DFT results

RPBE gives the (100) surface of Ni2ZnGe in P21 an Ead of H using RPBE of -0.08 eV, a RPBE-calculated adsorption energy E_ads for CH3 of 1.06 eV and a relative adsorption energy Ead(H) − Ead(CH3) at the RPBE level of -1.14 eV.
RPBE gives a LaRhSb(101) slab in No. 62 an Ead of H using RPBE of -0.30 eV.
RPBE gives a La2Pt2InSnGe2(112) slab in No. 59 an Ead of H using RPBE of -0.11 eV, a RPBE-calculated adsorption energy E_ads for CH3 of 0.75 eV and a relative adsorption energy Ead(H) − Ead(CH3) at the RPBE level of -0.87 eV.
RPBE predicts that an ordered PdGa0.5Al0.5(10-1) slab in No. 4 has an Ead of H using RPBE of -0.06 eV, a RPBE-calculated adsorption energy E_ads for CO of -0.70 eV and a relative adsorption energy Ead(H) − Ead(CO) at the RPBE level of 0.63 eV.
RPBE predicts that a Tb2W2Si2C(001) slab in No. 12 has an Ead of H using RPBE of -0.68 eV, an Ead of N using RPBE of -0.78 eV and a RPBE adsorption energy of H relative to that of N of 0.10 eV.
RPBE gives a ZrAuGa(0001) slab in No. 187 an Ead of H using RPBE of -0.50 eV.
RPBE predicts that the (100) surface of NdIr4B4 in P42/n has an Ead of H using RPBE of -0.34 eV, a RPBE-calculated adsorption energy E_ads for CH3 of 0.20 eV and a relative adsorption energy Ead(H) − Ead(CH3) at the RPBE level of -0.54 eV.
RPBE predicts that a TmRuSi(001) slab in No. 129 has an Ead of H using RPBE of -0.18 eV.